Computed values

ScTiFe$_{3}$Si (scandium titanium iron silicide) [P6$_{3}$mc]
functional: r²SCAN
heat of formation: -0.44 eV per atom

Ni2Pd6Te [I4/mmm]
functional: PBEsol
heat of formation: -0.08 eV per atom

zircon-type ScPO4 [I41/amd]
functional: r²SCAN
heat of formation: -3.16 eV per atom

SrCaSc$_{2}$O$_{5}$ (strontium calcium scandium oxide) [P2$_{1}$/m]
functional: r²SCAN
heat of formation: -3.53 eV per atom

CsSr$_{4}$YAs$_{4}$ (cesium strontium yttrium arsenide) [P6$_{3}$/mmc]
functional: r²SCAN
heat of formation: -1.04 eV per atom

InAl$_{2}$MoO$_{6}$ (indium aluminum molybdenum oxide) [P-3m1]
functional: r²SCAN
heat of formation: -2.50 eV per atom

Y$_{3}$Sc$_{4}$Rh$_{6}$B$_{8}$ (yttrium scandium rhodium boride) [P6/mmm]
functional: r²SCAN
heat of formation: -0.82 eV per atom

Li$_{4}$O (lithium oxide) [P4/nmm]
functional: r²SCAN
heat of formation: -1.17 eV per atom

Ag$_{2}$CoF$_{3}$O$_{4}$S [P1]
functional: r²SCAN
heat of formation: -1.39 eV per atom

Fe6AlTi4O16(AsO4) [C2]
functional: r²SCAN+U
heat of formation: -2.30 eV per atom

Ag$_{2}$CF$_{6}$MnO$_{2}$ [P-1]
functional: r²SCAN
heat of formation: -1.88 eV per atom

Na$_{4}$SSe$_{4}$W [P2$_{1}$2$_{1}$2$_{1}$], non-spin-polarized
functional: r²SCAN
heat of formation: -0.92 eV per atom

SrTiO (strontium titanium oxide) [Pmma]
functional: r²SCAN
heat of formation: -1.93 eV per atom

Zn3InGaN4 [P1]
functional: r²SCAN
heat of formation: -0.14 eV per atom

Ti10Mn7C2 [I4/mmm]
functional: r²SCAN
heat of formation: -0.32 eV per atom

TiWN$_{3}$ (titanium tungsten nitride) [Pnma]
functional: r²SCAN
heat of formation: -0.94 eV per atom

Cu$_{2}$RuO$_{6}$ (copper ruthenium oxide) [P-1]
functional: r²SCAN
heat of formation: -0.70 eV per atom

NiCoMnMo4B7N7SeS7Br3Cl3 [P3]
functional: r²SCAN+rVV10
heat of formation: -1.15 eV per atom

Ni4PSe2 [P-3m1]
functional: r²SCAN+rVV10
heat of formation: -0.42 eV per atom

MnFeGe$_{2}$ (manganese iron germanide) [Cmmm]
functional: r²SCAN
heat of formation: -0.07 eV per atom

Bi2O3 [Ama2]
functional: r²SCAN
heat of formation: -1.23 eV per atom
experiment: Bi2O3 (P21/c): formation enthalpy = -138 kcal/mol (298 K)

Fe$_{6}$GaGeIn$_{3}$MnO$_{18}$ [Pnn2]
functional: r²SCAN+U
heat of formation: -1.79 eV per atom

BN$_{5}$Si$_{3}$ [R-3]
functional: r²SCAN+rVV10
heat of formation: -1.32 eV per atom

CoAl3O6 [Pc]
functional: r²SCAN
heat of formation: -2.80 eV per atom